Computed values

According to r²SCAN, CoFe$_{2}$ (C2/m) has a D(E) averaged from about 0.4 eV below to about 0.4 eV above E$_{F}$ of 0.369 states/eV per atom, an electron spin polarization in an energy window around E$_{F}$ of -32.59 % and a maximum site-projected spin moment of 2.939 μ_B.